First-principles data

With the bands' velocities (r²SCAN, with PBEsol's spin-orbit correction), we obtain for YHf2N3 (space group I4/mmm) a plasma energy in r2SCAN, with any correction for spin-orbit coupling of 6.67 eV.
Calculations on Zn2SeS (space group P-4m2) with r²SCAN with independent particles and HSE06's gap yield a spread of the onset of absorption between polarisations of 0.06 eV and an electronic permittivity by independent particles of 5.64.
With a fit to the RPA's screening (on r²SCAN's bands), we obtain for trigonal ZrMgN2 (space group P3m1) an inverse range of the screening of 1.37 Å⁻¹.
Calculations on orthorhombic Ti4CN2 (space group Cmcm) with DFT-r2SCAN yield a density of 5.19 g/cm³, an energy above competing phases of 94 meV/atom, a cohesive energy of 6.56 eV/atom and a states at Fermi level of 0.27 per eV per atom.